Computed values

Calculations on a (11-20) slab of rhombohedral WTi2VC4 (R3m, No. 160) (t_film = 6.0 Å) with SOGGA yield a workfunction of 4.07 eV.
With HSE06, we obtain for a (11-20) slab of hexagonal Ba4Rh2AuZn (P-6m2, No. 187) (t_film = 6.8 Å) a workfunction of 2.50 eV.